Simulation summary

Q: What does vdW-DF-C09 give for HfAlGe in Cmcm (-0.75% biaxial strain in the (001) plane)?
A: The density of states within about 0.2 eV of the Fermi energy is 0.434 states/eV per atom.

Task: estimate the MACE-MPA-0 (machine-learned potential) result for LuAg2O4 in I41/a.
Answer: lowest zone-center optical phonon frequency (negative if imaginary) 115.8 1/cm

Q: What does PET-OMat-S (machine-learned potential) give for ScCoAlGa in Cmc21?
A: The V/N is 16 Å^3/atom.

Task: estimate the vdW-DF2 result for C2H8INOGe in P-1 (at 4.5 GPa).
Answer: calculated band gap E<sub>g</sub> 2.6 eV

Task: estimate the GGA-PBEsol result for RbLiCoSe2 in I-4m2 (on the lattice of RbLiCdSe2).
Answer: K<sub>0</sub> 14 GPa

Q: What does rev-vdW-DF2 give for Bi<sub>2</sub>S<sub>2</sub>Te in Immm?
A: The V/N is 34 Å^3/atom.

Task: estimate the GGA-PBEsol result for intermetallic BaLa<sub>2</sub>Co in R-3m (remark: without LO-TO splitting).
Answer: maximum zone-center phonon frequency (no LO-TO splitting) 150 1/cm

Q: What does RS-DDH give for C<sub>6</sub>H<sub>10</sub>S<sub>6</sub> in C2 (pressure: 6 GPa)?
A: The calculated lowest direct band-gap energy E<sub>dir</sub> is 2.784 eV.

Task: estimate the SCAN+rVV10 result for Co3InSn2 in P4mm.
Answer: density of states within about 0.2 eV of the Fermi energy 0.636 states/eV per atom, spin polarisation in the vicinity of the Fermi level -57.00 % and maximum local spin moment 1.827 μ_B

Q: What does GGA-PBEsol give for intermetallic NbCo<sub>6</sub>Ti<sub>5</sub> in Cmmm (pressure: 8 GPa)?
A: The V/N is 12 Å^3/atom.

Q: What does EAM (force field) give for intermetallic CoPtNi<sub>4</sub> in C2/m (remark: without LO-TO splitting)?
A: The maximum zone-center phonon frequency (no LO-TO splitting) is 301 1/cm.

Q: What does rev-vdW-DF2 give for intermetallic InTa<sub>3</sub>Bi<sub>5</sub> in P6/mmm ((10-10) in-plane biaxial strain of -2%)?
A: The density of states within about 0.2 eV of the Fermi energy is 0.533 states/eV per atom.

Task: estimate the rVV10 result for AgNCO in Pm (Pm site ordering, fraction of unlike pairs = 0%).
Answer: density of states within about 0.4 eV of the Fermi energy 0.162 states/eV per atom and energy difference ΔE with respect to the P21/m ordered configuration 240.6 meV/atom

Q: What does TM give for MnZr3O in Cmcm (remark: doubtful: it includes the strain energy of another functional's geometry)?
A: The formation energy from the elements is -1.2 eV/atom.

Q: What does TASK give for barium cadmium oxide (Ba<sub>2</sub>CdO<sub>3</sub>) in I4/mmm?
A: The m<sub>h</sub>* (harmonic average over directions) is 1.065 m_0.

Q: What does GGA-PBEsol give for GaBAs<sub>2</sub> in Pmc2<sub>1</sub> (remark: doubtful: the gap is so narrow that the bands may be crossed or inverted)?
A: The calculated lowest direct band-gap energy E<sub>dir</sub> is 0.356 eV.